Computed values

According to SevenNet-l3i5 (machine-learned potential), Al4ZrC4 (#164) has a formation enthalpy of -0.32 eV per atom. According to PBEsol, MoRu2IrO8 (#47) (remark: doubtful: it includes the strain energy of another functional's geometry) has a formation enthalpy of -1.25 eV per atom.